{"formula": "the reaction AlCpI* → Al(Cp)* + I* on Al/Co-terminated CoAl(110)", "xc": "rev-vdW-DF2", "remark": "this method puts whole depositions too far uphill", "reaction energy (each species adsorbed separately) [eV]": -0.31}